DFT results

formula & case & method & remark & O K-edge onset energy relative to that of the same atom in the defect-free cell [eV] & O K-edge NEXAFS centroid shift referenced to the same atom without the defect [eV] \\
\hline
amorphous InGaZnO4 & O atom (of a hydroxyl; neighbours Zn at 1.99 Å (which has 4 O), Zn at 2.04 Å (6 O), In at 2.15 Å (6 O); H at 1.007 Å; 1.01 Å from the defect) at interstitial H (charge +1; as a hydroxyl; nearest metals Zn at 2.3 Å, Zn at 2.3 Å, Zn at 2.6 Å, Zn at 2.6 Å and In at 2.8 Å) & r2SCAN with a full core hole & such values missed their lab check; a learned potential made the glass & 1.86 & 1.43 \\